DFT results

With PBE0@PBE, we obtain for the (100) face of GaInSTe (Pmn2₁) (t_film = 6.1 Å) an E_vac − E_CBM of 4.42 eV.
With r²SCAN+D4, we obtain for the (10-10) face of lonsdaleite (carbon) (P6₃/mmc) (H-passivated thin film, t = 4.3 Å) an E_vac − E_CBM of 0.65 eV.